L12 Co3Nb | WC | formation energy -0.22 eV/atom [observed: Co3Nb (phase not stated): formation enthalpy -14.1 kcal/mol (298 K)]